Calculated properties

GeTe (R3m), polar rhombohedral structure, in tension along [10-11], other stresses relaxed by DFT (r2SCAN) -> Ge-Te bond length (most elongated bond of this type) under a tensile strain of 0% 3.297 Å, Ge-Te bond length (most elongated bond of this type) under a tensile strain of 1% 3.325 Å, Ge-Te bond length (most elongated bond of this type) under a tensile strain of 2.5% 3.368 Å, Ge-Te bond length (most elongated bond of this type) under a tensile strain of 5% 3.441 Å, Ge-Te bond length (most elongated bond of this type) under a tensile strain of 7.5% 3.513 Å, Ge-Te bond length (most elongated bond of this type) under a tensile strain of 10% 3.587 Å